First-principles data

Q: What does HSEsol give for hexagonal CoWP2 [P63/mmc] (remark: doubtful)?
A: The density of states within about 0.2 eV of the Fermi energy is 0.337 states/eV per atom.

Q: What does r2SCAN+D3(BJ)-ATM give for tetragonal Ti4Ru5Sn [P4/mmm] (remark: doubtful: it includes the strain energy of another functional's geometry)?
A: The formation energy per atom is -0.72 eV per atom.

Task: estimate the PBEsol result for orthorhombic Li4TeSeO8 [P2221].
Answer: formation energy per atom -1.52 eV per atom

Task: estimate the HISS result for Sn3Si5 [Pm].
Answer: calculated widest gap in the density of states around EF 1.008 eV and calculated HOMO-LUMO energy gap ΔEHL 1.008 eV

Task: estimate the HSE06 result for the (001) surface of Ti2NiAs [P21/m] (13.1 Å film).
Answer: workfunction 3.38 eV

Q: What does r2SCAN give for a neutral vacancy on the Ni sublattice (site 2 of 3) in rhombohedral Ni5Cu3 [R-3m] (32-atom cell)?
A: The mean radial shift ⟨Δr⟩ of the defect's first neighbours (negative if inward) is -0.020 angstrom and the largest atomic shift in the host crystal is 0.044 angstrom.

Task: estimate the PBEsol result for a Fe atom occupying a Zn lattice site (next to 3 Se and 1 Te) in monoclinic ordered ZnSe0.8Te0.2 [Cm] (1 in 15).
Answer: substitution energy 1.71 eV

Task: estimate the r2SCAN result for monoclinic ordered Ag2HgSnSe3.5S0.5 [Pm].
Answer: volume per atom 27.7 Å³ per atom

Task: estimate the r2SCAN result for HfZr3O8 [Pm].
Answer: hole effective mass mh* harmonically averaged over directions 1.161 mₑ, median optical excitation energy 8.591 eV and mixing energy relative to HfO2 and ZrO2 in the Pnma structure 0.794 meV per atom

Task: estimate the r2SCAN result for the (110) surface of Zr4TiIn5 [P4/mmm] (8.7 Å film).
Answer: E_surf 1.33 J/m2

Task: estimate the r2SCAN result for the (311) face of cubic La3Sb [Pm-3m] (8.9 Å film).
Answer: mean NN distance 3.301 angstrom, geometric slab thickness excluding atomic radii 7.972 angstrom and minimum interatomic distance 3.191 angstrom

Q: What does LDA give for tetragonal W2Rh9Zn [P4/mmm]?
A: The density of states within about 0.4 eV of the Fermi energy is 0.785 states/eV per atom.